Simulation summary

Mg2PtGa6 (space group C2/m, no. 12) by DFT (r2SCAN) => 5d orbital population per Pt atom (occupied states) 9.0, mean energy of the filled platinum 5d states measured from the Fermi level -4.17 eV, 4s orbital population per Ga atom (occupied states) 1.1, mean energy of the filled gallium 4s states measured from the Fermi level -6.63 eV, 4p orbital population per Ga atom (occupied states) 2.3, mean energy of the filled gallium 4p states measured from the Fermi level -4.19 eV
LaNi3Zn9 (space group C2/m, no. 12) by DFT (r2SCAN) => 3d orbital population per Zn atom (occupied states) 10, mean energy of the filled zinc 3d states measured from the Fermi level -7.49 eV
Zr2CSb (space group R-3m, no. 166) by DFT (r2SCAN) => 4d orbital population per Zr atom (occupied states) 2.9, 2p orbital population per C atom (occupied states) 3.3, mean energy of the filled carbon 2p states measured from the Fermi level -3.40 eV, 5s orbital population per Sb atom (occupied states) 1.6, mean energy of the filled antimony 5s states measured from the Fermi level -9.86 eV, 5p orbital population per Sb atom (occupied states) 3.6
NiIrF6 (space group P-31c) by r²SCAN+U => 3d orbital population per Ni atom (occupied states) 8.1, centre of gravity of the occupied Ni 3d states with respect to the top of the valence band -3.19 eV, 5d orbital population per Ir atom (occupied states) 6.4, centre of gravity of the occupied Ir 5d states with respect to the top of the valence band -3.21 eV, 2p orbital population per F atom (occupied states) 5.6, centre of gravity of the occupied F 2p states with respect to the top of the valence band -4.78 eV
Ca2NiAu3Ga4 (space group P-4m2, no. 115) by DFT (r2SCAN) => 4p orbital population per Ga atom (occupied states) 2.6, mean energy of the filled gallium 4p states measured from the Fermi level -3.15 eV
Ta5Nb2Mn (space group Pbam) by DFT (r2SCAN) => 5d orbital population per Ta atom (occupied states) 4.0, mean energy of the filled tantalum 5d states measured from the Fermi level -1.82 eV, 4d orbital population per Nb atom (occupied states) 4.3, mean energy of the filled niobium 4d states measured from the Fermi level -1.87 eV, 3d orbital population per Mn atom (occupied states) 5.6, mean energy of the filled manganese 3d states measured from the Fermi level -2.39 eV
natisite-type Li2TiGeO5 by DFT (r2SCAN) => 3d orbital population per Ti atom (occupied states) 2.0, centre of gravity of the occupied Ti 3d states with respect to the top of the valence band -2.63 eV, 4s orbital population per Ge atom (occupied states) 0.5, centre of gravity of the occupied Ge 4s states with respect to the top of the valence band -6.80 eV, 4p orbital population per Ge atom (occupied states) 1.0, centre of gravity of the occupied Ge 4p states with respect to the top of the valence band -3.99 eV
Ni9AlGe2 (space group P4/mmm, no. 123) by DFT (r2SCAN) => 3d orbital population per Ni atom (occupied states) 8.9, mean energy of the filled nickel 3d states measured from the Fermi level -2.03 eV, 3p orbital population per Al atom (occupied states) 2.4, mean energy of the filled aluminum 3p states measured from the Fermi level -4.36 eV, 4s orbital population per Ge atom (occupied states) 1.5, mean energy of the filled germanium 4s states measured from the Fermi level -9.74 eV